First-principles data

At the PBEsol level, Pa2GaSb3 (P-4m2) shows a rise of the phonon-limited resistivity with temperature at 300 K of 0.35 % per K.

According to PBEsol, Rh3Sb (Pm-3m, cubic) has a rise of the phonon-limited resistivity with temperature at 300 K of 0.37 % per K.

At the PBEsol level, tetragonal germanium arsenide shows a rise of the phonon-limited resistivity with temperature at 300 K of 0.36 % per K.

According to PBEsol, L11 PtCu (R-3m) has a rise of the phonon-limited resistivity with temperature at 300 K of 0.36 % per K.